DFT results

C$_2$H$_4$ on Ir(111) precovered with 0.25 ML O in fcc sites, (2×2) cell, undissociated, 0.98 molecules/nm² by rev-vdW-DF2 -> minimum C-Ir distance between adsorbate C and surface Ir 2.21 angstrom